1. molybdenite (MoS2) (space group P63/mmc, no. 194), Ti_Mo–V_S complex, 2H structure, lattice parameters fixed at measured values, net charge -2: r²SCAN (remark: such values missed their lab check, which had only other elements) S 2p binding-energy shift from the defect-free crystal in the initial-state approximation (average of 2 atoms 4.0 Å from the defect center) -0.74 eV, Mo 3d binding-energy shift from the defect-free crystal in the initial-state approximation (average of 2 atoms 4.1 Å from the defect center) -0.91 eV
2. zinc-blende ZnS (space group F-43m), Sn on Zn's site, charge +2: r²SCAN (remark: such values missed their lab check, which had only other elements) S 2p binding-energy shift from the defect-free crystal in the initial-state approximation (average of 4 atoms 2.4 Å from the defect center) 1.61 eV, Zn 2p binding-energy shift from the defect-free crystal in the initial-state approximation (average of 11 atoms 3.9 Å from the defect center) 0.87 eV